Ru7Pd5As36 [P-3]
functional: r2SCAN meta-GGA
magnetic moment: 0.00 μB/atom

monoclinic Ba₇Ir₆O₁₉ [C2/m, No. 12]
functional: r2SCAN meta-GGA
magnetic moment: 0.00 μB/atom

trigonal Rb₂W₃O₉(TeO₃) [P31c, No. 159]
functional: r2SCAN meta-GGA
magnetic moment: 0.00 μB/atom

trigonal MgCdInAsSe₂ [P3m1, No. 156]
functional: r2SCAN meta-GGA
magnetic moment: 0.00 μB/atom

KHI2 [Pmn21]
functional: r2SCANh
magnetic moment: 0.00 μB/atom

LiCuO2 [P21/c]
functional: HSE06 hybrid DFT
magnetic moment: 0.00 μB/atom

monoclinic ordered Mg₀.₅Zn₀.₅Se₂ [P2₁/c, No. 14]
functional: r2SCAN+rVV10
magnetic moment: 0.00 μB/atom

monoclinic ZnAlNOF₆ [C2/m, No. 12]
functional: r2SCAN meta-GGA
magnetic moment: 0.00 μB/atom